formula; system; method; remark; log K at 25 °C
[SiF5(OH)]²⁻(aq) + HF(aq) ⇌ [SiF6]²⁻(aq) + H2O; -; r2SCAN-D4/SMD//B3LYP-D4 with 12 explicit outer waters; not checked against measurements, and ωB97M-V/SMD's mean absolute error on binding constants is 1.8 log units; 3.6
[GeF2(OH)4]²⁻(aq) + HF(aq) ⇌ [GeF3(OH)3]²⁻(aq) + H2O; -; r2SCAN-D4/SMD//B3LYP-D4 with no outer waters; not checked against measurements, and ωB97M-V/SMD's mean absolute error on binding constants is 8.1 log units; 10.9
complexation of aqueous [Hf(HO2)(OH)3(H2O)2] by H2O2 to form [Hf(HO2)2(OH)2(H2O)2] with loss of H2O; ligand, in any protonation state: peroxide; r2SCAN-D4/SMD//B3LYP-D4 with 12 explicit outer waters; not checked against measurements, and ωB97M-V/SMD's mean absolute error on binding constants is 1.8 log units; 0.1
the aqueous equilibrium [ReO2(O2)(OH)(H2O)] + H2O2 ⇌ [ReO3(HO2)(H2O2)(H2O)]; ligand, in any protonation state: peroxide; PBE0-D3(BJ)/SMD//B3LYP-D4 with 12 explicit outer waters; "not checked against measurements, and ωB97M-V/SMD's mean absolute error on binding constants is 1.8 log units; a species may have a lower form; a species often fell apart among outer waters"; 1.6